Simulation summary

Compound & Symmetry & Case & Functional & Remark & top zone-centre optical mode [cm-1] \\
\hline
Gd2Rh3Al & R-3m & - & HSE06 & without LO-TO splitting & 357 \\
SnSi7 & I-42m & same cell size and shape as GeSi7 & LDA & without LO-TO splitting & 544 \\
CuAl3P2Se2 & P-4m2 & - & PBEsol & without LO-TO splitting & 444 \\
LaNiGa5 & P4/mmm & - & r²SCAN & without LO-TO splitting & 219 \\
C6H6INO & P21 & - & HSE06+D3(BJ) & without LO-TO splitting & 3419 \\
Pb2Cd2S3Te & P4mm & - & MACE-MPA-0 (machine-learned potential) & without LO-TO splitting & 312 \\
PdAuIn2 & P-3m1 & - & PBEsol & without LO-TO splitting & 196 \\
CClF3 & Cmc21 & at 4 GPa & PBEsol+D3(BJ) & without LO-TO splitting & 1143 \\
AlGa3S4Cl4 & Cm & - & rVV10 & without LO-TO splitting & 516 \\
AgCuCoSn & Pmmm & shear strain of +3% between the [010] and [100] directions & PBEsol & without LO-TO splitting & 225 \\
MnCo2Pt9 & P4/mmm & - & PET-OMat-S (machine-learned potential) & without LO-TO splitting & 196 \\
MgMoN2 & P63/mmc & - & PBEsol & without LO-TO splitting & 781 \\
HfV3Pb2C2 & P3m1 & - & PET-OMAD-S (machine-learned potential) & without LO-TO splitting & 649 \\
Ga4BAs3Sb2 & Cm & - & PBEsol & without LO-TO splitting & 583 \\
Pd4AuCuSn2 & Pmmm & ε_biax = -3% in the (001) plane & r²SCAN & without LO-TO splitting & 217 \\
LaPd4Zn & P-6m2 & - & SevenNet-0 (machine-learned potential) & without LO-TO splitting & 233 \\